Simulation summary

Q: What does GGA-PBE give for Li₃SiF₇ (space group R3)?
A: The calculated minimum direct band gap is 7.30 eV.

Q: What does HSE give for HfTiSe6 (space group Pm)?
A: The calculated minimum direct band gap is 1.02 eV.

Task: estimate the r²SCAN result for CsK2LiSe4 (space group I4/mcm).
Answer: calculated minimum direct band gap 1.87 eV

Task: estimate the r²SCAN0 result for NaYCl₄ (space group P2/c).
Answer: calculated minimum direct band gap 7.31 eV, ρ_calc 2.57 g/cm3 and energy above the lowest-energy combination of other phases -1 meV/atom